Simulation summary

AlIn3As2Sb2/InAs (cation first, ε = +0.8% in InAs)
functional: VASP (LAK)
remark: positive if it keeps its carrier in the second material
ΔEv: -0.294 eV
CBM offset: 0.366 eV

GaInAs2/Ga3InAs4 (cation first, ε = +0% in Ga3InAs4)
functional: our DFT code (PBE)
remark: positive if it keeps its carrier in the second material
ΔEv: -0.0924 eV
CBM offset: -0.0790 eV

Mg2Cd2Se3Te on In2PAs at −0.3% strain, cation first, with As–Be pairs
functional: VASP (PBE)
remark: positive if it keeps its carrier in the second material
ΔEv: 0.914 eV
CBM offset: 0.157 eV

AlInAs2 on GaInSb2 at +0% strain, cation first
functional: our DFT code (LDA)
remark: positive if it keeps its carrier in the second material
ΔEv: 0.362 eV
CBM offset: -0.0235 eV

Ga3InP4/GaAs (cation first, ε = −0.25% in GaAs)
functional: VASP (PBE)
remark: positive if it keeps its carrier in the second material
ΔEv: 0.338 eV
CBM offset: 0.295 eV

Al4AsSb3/GaIn3As4 (cation first, ε = −1% in GaIn3As4)
functional: our DFT code (LDA)
remark: positive if it keeps its carrier in the second material
ΔEv: -0.140 eV
CBM offset: 1.11 eV

GaInP2/Ga4PAs3 (cation first, ε = +2.25% in Ga4PAs3)
functional: HSE06 with PBE spin-orbit shift and PBE potential alignment
remark: positive if it keeps its carrier in the second material
ΔEv: 0.264 eV
CBM offset: 0.122 eV

AlGaAs2/GaAs (cation first, ε = +1% in GaAs)
functional: HSE06 with PBE spin-orbit shift and PBE potential alignment
remark: positive if it keeps its carrier in the second material
ΔEv: 0.274 eV
CBM offset: 0.275 eV

Al2AsSb on GaIn3As4 at +0% strain, cation first
functional: VASP (LAK)
remark: positive if it keeps its carrier in the second material
ΔEv: -0.0612 eV
CBM offset: 0.635 eV

GaInP2/GaIn3As4 (cation first, ε = +0% in GaIn3As4)
functional: VASP (LAK)
remark: positive if it keeps its carrier in the second material
ΔEv: 0.123 eV
CBM offset: 0.546 eV

Ge/Ge with Al–P pairs at +1% strain
functional: VASP (PBE)
remark: positive if it keeps its carrier in the second material
ΔEv: 0.462 eV
CBM offset: -0.462 eV

anion-first CdS/Ga3InAs4 interface with Ga–Te pairs and Ga3InAs4 under +0% strain
functional: HSE06 with PBE spin-orbit shift and PBE potential alignment
remark: positive if it keeps its carrier in the second material
ΔEv: 1.14 eV
CBM offset: 0.140 eV

AlSb/In2PAs (cation first, ε = −0.5% in In2PAs)
functional: VASP (LAK)
remark: positive if it keeps its carrier in the second material
ΔEv: -0.623 eV
CBM offset: 0.680 eV

InP on Ge at +1% strain, cation first
functional: HSE06 with PBE spin-orbit shift and PBE potential alignment
remark: positive if it keeps its carrier in the second material
ΔEv: 1.05 eV
CBM offset: -0.0841 eV

GaInAs2/Ga2AsSb (cation first, ε = +0% in Ga2AsSb)
functional: our DFT code (PBE)
remark: positive if it keeps its carrier in the second material
ΔEv: 0.319 eV
CBM offset: -0.254 eV

Al3GaAs4/GaAs (cation first, ε = −1% in GaAs)
functional: HSE06 with PBE spin-orbit shift and PBE potential alignment
remark: positive if it keeps its carrier in the second material
ΔEv: 0.408 eV
CBM offset: 0.0679 eV